DFT results

C (space group Fd-3m), Au on C's site, charge -2, spin 1/2, about Cs symmetry, nucleus: Au with 7 C at 1.91 to 2.53 Å, part of the defect, 1.92 Å from the atom with the most spin
functional: DD-PBE0 on HSE06 geometries
remark: transition-metal guests' couplings missed their lab check; the orbital term is left out, and may be large
isotropic part of the ¹⁹⁷Au hyperfine tensor: -40.2 MHz
¹⁹⁷Au anisotropic hyperfine coupling b (A_∥ = a + 2b): 37.7 MHz

Si (silicon), substitutional aluminum dopant adjacent to a substitutional gold dopant (Al(Si)–Au(Si)), charge 0, spin 1, about C3v symmetry, nucleus: Au with 3 Si at 2.42 Å and 1 Al at 2.56 Å, part of the defect and with the most spin
functional: DD-PBE0 on HSE06 geometries
remark: transition-metal guests' couplings missed their lab check; the ground state is unsure; the orbital term is left out, and may be large
isotropic part of the ¹⁹⁷Au hyperfine tensor: -32.3 MHz
¹⁹⁷Au anisotropic hyperfine coupling b (A_∥ = a + 2b): -9.22 MHz